Calculated properties

TASK gives an O vacancy near the interface of SiO₂-on-Si(001) (structure model 2) (2.5 Å into the amorphous SiO2 from interface 1, at a site bonded to 2 Si) (remark: one site in one model; shallow levels aren't counted) a charge state of lowest formation energy over the whole Si band gap of 0.00 e.